PBEsol gives Ag3AsCa3PSb [No. 174] (biaxial ε∥ = +0.5%, (0001) plane) an out-of-plane strain normal to (0001) of -0.392 %.
PBE+D3(BJ) gives ordered In0.75Ga0.25Se0.75S0.25 [No. 156] (biaxial ε∥ = -0.8%, (0001) plane) an out-of-plane strain normal to (0001) of 0.607 %.
PBEsol gives Co2Mo2NiSi4 [No. 156] (biaxial ε∥ = +1.5%, (0001) plane) an out-of-plane strain normal to (0001) of -1.428 %.
r²SCAN+D3(BJ) gives NbS7SeW3 [No. 156] (biaxial ε∥ = +1%, (0001) plane) an out-of-plane strain normal to (0001) of -0.336 %.
PBE gives As2Ga3P [No. 156] (biaxial ε∥ = -1.5%, (0001) plane) an out-of-plane strain normal to (0001) of 0.635 %.
PBE gives Si5P6O25 [R-3] (+1.2% biaxial strain in the (0001) plane) an out-of-plane strain normal to (0001) of -0.727 %.
PBE predicts that wurtzite OZn [No. 186] (biaxial ε∥ = +0.75%, (0001) plane) has an out-of-plane strain normal to (0001) of -0.705 %.
PBE gives ordered CdS0.75Se0.25 [No. 156] (biaxial ε∥ = -1.5%, (0001) plane) an out-of-plane strain normal to (0001) of 1.296 %.
PBE+D3(BJ) gives ordered W0.5Mo0.5S2 [No. 187] (biaxial ε∥ = -1.5%, (0001) plane) an out-of-plane strain normal to (0001) of 0.515 %.
PBEsol gives TaNbN2 [P-6] (-1.5% biaxial strain in the (0001) plane) an out-of-plane strain normal to (0001) of 0.834 %.
rev-vdW-DF2 predicts that ordered W0.25Mo0.75Te2 [No. 187] (biaxial ε∥ = -2.4%, (0001) plane) has an out-of-plane strain normal to (0001) of 1.275 %.
PBEsol predicts that CdZnO2 [P3m1] (-1% biaxial strain in the (0001) plane) has an out-of-plane strain normal to (0001) of 0.964 %.
r2SCAN gives Fe3Li3O8Pd [No. 166] (biaxial ε∥ = -1.6%, (0001) plane) an out-of-plane strain normal to (0001) of 1.032 %.
PBEsol predicts that ordered Al0.5In0.5GaO3 [No. 164] (biaxial ε∥ = +1%, (0001) plane) has an out-of-plane strain normal to (0001) of -0.826 %.
PBEsol gives Ge2Ru6Si [No. 174] (biaxial ε∥ = -1%, (0001) plane) an out-of-plane strain normal to (0001) of 0.924 %.
PBE+D3(BJ) predicts that SbScSeTe2 [No. 160] (biaxial ε∥ = -3%, (0001) plane) has an out-of-plane strain normal to (0001) of 2.256 %.
PBE+D3(BJ) gives ZrTe2 [P-3m1] (+0.75% biaxial strain in the (0001) plane) an out-of-plane strain normal to (0001) of -0.343 %.
PBEsol gives GeSi3 [R3m] (+0.75% biaxial strain in the (0001) plane) an out-of-plane strain normal to (0001) of -0.313 %.
PBEsol gives wurtzite MgTe (biaxial ε∥ = -3.6%, (0001) plane) an out-of-plane strain normal to (0001) of 3.271 %.
r2SCAN predicts that C3Ta2Zr [No. 164] (biaxial ε∥ = +1.2%, (0001) plane) has an out-of-plane strain normal to (0001) of -0.763 %.
PBE gives As7Ni12Y2 [No. 174] (biaxial ε∥ = -1%, (0001) plane) an out-of-plane strain normal to (0001) of 1.005 %.
PBEsol gives ErSi2 [No. 191] (biaxial ε∥ = -3%, (0001) plane) an out-of-plane strain normal to (0001) of 3.044 %.
PBE+D3(BJ) gives PbGa4Te7 [P-3m1] (-3% biaxial strain in the (0001) plane) an out-of-plane strain normal to (0001) of 4.194 %.
LDA gives N3VW2 [No. 155] (biaxial ε∥ = +1.2%, (0001) plane) an out-of-plane strain normal to (0001) of -0.646 %.